r2SCAN run on alpha-aluminum trifluoride in #167, Si atom occupying a F lattice site (SiF) finished: distance from the Si atom to its nearest neighbour, Al (charge 0) = 2.30 Å, displacement of the Si atom from the lattice site (charge 0) = 0.82 Å, distance from the Si atom to its nearest neighbour, Al (charge -1) = 2.34 Å, displacement of the Si atom from the lattice site (charge -1) = 1.08 Å, distance from the Si atom to its nearest neighbour, Al (charge -2) = 2.28 Å, displacement of the Si atom from the lattice site (charge -2) = 1.04 Å